Calculated properties

crystal, symmetry, method, remark, result
Ba2Zn2Sn3, Cmcm, DFT (r2SCAN), -, average QTAIM charge of Ba 1.19 e; average QTAIM charge of Zn -0.08 e; average QTAIM charge of Sn -0.74 e
RhPdCu6, P4/mmm, DFT (r2SCAN), "metallic, and in good metals electrons carry most of the heat", "κ_e (Wiedemann–Franz, 300 K) 100 W/m·K; Pugh's ratio B/G 3.83; compressional wave velocity 4.89 km s⁻¹; shear sound velocity 2.15 km s⁻¹; average sound speed v_avg 2.43 km s⁻¹; Debye temperature (Θ_D) 314 K; minimum lattice thermal conductivity κ_min 0.96 W/m·K"
CaYO2(O2), Cm, DFT (r2SCAN), -, "m_h at 34° to [100] 3.3 m0; m*_h,b 12 m0; m_h* (34° from c*) 14 m0"
PdPt2Cu9, P4/mmm, DFT (r2SCAN), -, N(E_F) 0.38 per eV per atom